DFT results

## Ti6AlSnC2 (space group Fm-3m)
r²SCAN results
N(E) within ~0.2 eV of E<sub>F</sub>: 0.682 states/eV per atom